Computed values

DFT-PBEsol predicts that W substituting for Al at the RuAl(110)/N-terminated TiN(111) coincidence interface (one solute per 1.64 nm² of interface, lattice-matched at 13:21 surface cells with a 11.3° twist, mismatch strain of 1.7% and -1.2% taken up by TiN) (remark: not checked against measurements; an idealized interface, with no sites tried inside the TiN) has a segregation energy at the most stable site, relative to a substitutional site in bulk RuAl (negative = favorable segregation) of 0.04 eV.
DFT-r2SCAN gives Co substituting for Ru at the Σ5 (210)[001] symmetric tilt grain boundary in CsCl-type RuAl (one solute atom per 1.19 nm²) (remark: not checked against measurements) a segregation energy at the most stable site, relative to a substitutional site in bulk RuAl (negative = favorable segregation) of -0.27 eV.